DFT results

When a neutral As-on-Ga antisite (site 2 of 3) in ordered Ga0.375Al0.625As in Pm (supercell size: 64 atoms) is calculated with r2SCAN+D3(BJ), the calculated widest gap near the Fermi level is 0.718 eV and the calculated gap between filled and empty levels is 0.718 eV.
We ran r2SCAN+SOC on the (100) surface of Mo4 V3 in I4/mmm (4.6 Å slab) and found that its work function is 3.96 eV.
When the (100) surface of Ca1 La1 Zn1 in I4mm (5.4 Å slab) is calculated with HSE06 (remark: doubtful: it includes the strain energy of another functional's geometry), the surface energy is 0.82 J/m2.
We ran r²SCAN on Cu substituting for Hg in Cd3HgS3Se in Cm (1 in 4) and found that its lattice constant a is 15.46 Å, its lattice constant b is 4.168 Å, its lattice constant c is 7.224 Å, its mean distance from the doped site to its 4 nearest neighbours is 2.358 Å and its change in volume per atom is -2.380 %.
When a neutral Cu vacancy (14-fold site) in Mg5RhCu4 in P4/mmm (40-atom cell) is calculated with r²SCAN, the density of states within about 0.4 eV of the Fermi level is 0.306 states/eV per atom.
When the (0001) surface of Pt2Cu in P63/mmc (6.6 Å film) is calculated with PBEsol+SOC (remark: doubtful: it includes the strain energy of another functional's geometry), the surface energy is 1.34 J/m2.
We ran PET-OMat-S (machine-learned potential) on Zr4FeCu3 in P4/mmm and found that its volume is 17.1 Å³/atom.
When a neutral Ti-site vacancy in a sheet of Mo1 Se8 Ti2 Zr1 (supercell size: 24 atoms) is calculated with r²SCAN, the density of states within about 0.4 eV of the Fermi level is 0.293 states/eV per atom, the net spin moment of the cell is 0.000 μB and the largest spin moment on one atom is 0.000 μB.
We ran r²SCAN on Pd substituting for Ir in MgMoIr2 in P4/mmm (1 in 16) and found that its density of states within about 0.4 eV of the Fermi level is 0.516 states/eV per atom.
When the (001) surface of Cl6 In2 Zr1 in C2/m (5.7 Å slab) is calculated with SOGGA, the electron affinity is 4.05 eV.
When Pb replacing Bi in C15 RbBi2 (site fraction 1/16) is calculated with r²SCAN, the lattice constant a is 9.615 Å and the mean distance from the doped site to its 6 nearest neighbours is 3.384 Å.
When Sn substituting for Mg in MgIn8 in I4/mmm (1 in 4) is calculated with r²SCAN, the lattice constant a is 9.735 Å, the lattice constant c is 4.900 Å, the mean distance from the doped site to its 12 nearest neighbours is 3.321 Å and the change in volume per atom is 1.078 %.
We ran r²SCAN on the (001) surface of epsilon-dititanium nitride (7.5 Å slab) and found that its density of states within about 0.2 eV of the Fermi level is 0.949 states/eV per atom.
When a neutral Sb-site vacancy in Ca1 H1 Sb1 Zn1 in P3m1 (supercell size: 36 atoms) is calculated with HSE06, the calculated widest gap near the Fermi level is 0.895 eV and the calculated gap between filled and empty levels is 0.000 eV.
When Ga1 In2 Sr4 in R-3m is calculated with r2SCAN+D4, the energy of formation is -0.38 eV/atom.
When ScTe4 in P4/mcc is calculated with HSE06, the density of states within about 0.2 eV of the Fermi level is 0.291 states/eV per atom.